[r2SCAN meta-GGA] Sr3YMg4 (100) surface (space group No. 123), a half-occupied layer of Mg termination above Sr3Y: mean surface energy = 0.71 J/m², mean tensile surface stress averaged over directions = 0.4 N/m
[r²SCAN with HSE06 band edges] Ba2ScO3F (space group No. 107), N on the O site (N(O)), site 2a at 0 0 0.48, in the growth that favours it most: formation energy with Fermi level at valence band top (charge +1) = 0.56 eV, formation energy with Fermi level at valence band top (charge 0) = 1.82 eV, formation energy with Fermi level at valence band top (charge -1) = 4.15 eV